With LAK on r2SCAN geometries, we obtain for an O atom (bonded to 3 Ga; 3.12 Å from the defect) at an O vacancy holding one H (charge -1; as H on metal; the missing O was bonded to 2 Ga and 1 Zn; nearest metals Ga at 1.4 Å, Ga at 1.8 Å, Zn at 2.8 Å, Ga at 3.2 Å and Ga at 3.3 Å) in amorphous Ga-Zn oxide (Ga:Zn = 5:1) (remark: such values missed their lab check; a learned potential made the glass; metals trap two of the electrons) a ¹⁷O QCC (C_Q) of 6.07 MHz. Calculations on an O atom (bonded to 2 In and 1 Ga; 3.53 Å from the defect) at an O vacancy (charge +2; the missing O was bonded to 1 In and 2 Ga; nearest metals Ga at 2.4 Å, In at 2.5 Å, Ga at 2.5 Å, In at 3.1 Å and Ga at 3.6 Å) in a-In-Ga-O (cation ratio In:Ga = 1:2) with LAK on r2SCAN geometries (remark: such values missed their lab check; a learned potential made the glass; includes a lasting rearrangement of the glass) yield a ¹⁷O QCC (C_Q) of 5.05 MHz.